Computed values

C₆H₈Cl₂N₄ in #15
functional: HSE06
computed band gap: 4.66 eV

LiScPdSn in F-43m
functional: r2SCAN
computed band gap: 0.48 eV

Zn₂MnCl₆ (zinc manganese chloride) in #15
functional: HSE06
computed band gap: 4.95 eV

Co₂PdSi₂ (cobalt palladium silicide) in #127
functional: HSE06
computed band gap: 0.00 eV

Cu1 Mg1 O7 P2 in #2
functional: HSE06
computed band gap: 4.21 eV

Cl4 Nb1 O1 Rb1 in #5
functional: HSE06
computed band gap: 3.73 eV

F5 K2 Sb1 in #63
functional: HSE06
computed band gap: 6.08 eV

Dy2 Ge1 O5 in #15
functional: HSE06
remark: 4f levels left out
computed band gap: 5.75 eV

Ba9 Ca3 Fe8 La4 O30 in #1
functional: HSE06
computed band gap: 3.78 eV

Sr₂CrSnO₆ (strontium chromium tin oxide) in #12
functional: r2SCAN+U
computed band gap: 0.38 eV

Ba₃Fe₂TiO₉ (barium iron titanium oxide) in #164
functional: HSE06
computed band gap: 1.57 eV

Cl2 Cr1 Cs2 F4 in #139
functional: r2SCAN+U+rVV10
computed band gap: 0.98 eV